r2SCAN+rVV10 predicts that the reaction MoO2(acac)2 → C10H13MoO6* + H* (by C-H scission, with the H going to the surface's N; MoO2(acac)2 = bis(acetylacetonato)dioxomolybdenum) on bare TiN(100) (1.78 nm² cell) (remark: crowded by its periodic images) has a transition-state Bader charge of the reacting Ti atom of 1.84 e, a transition-state Bader charge of the reacting N atom of -1.72 e, a transition-state Bader charge of the reacting C atom of -0.31 e and a transition-state Bader charge of the reacting H atom of 0.32 e.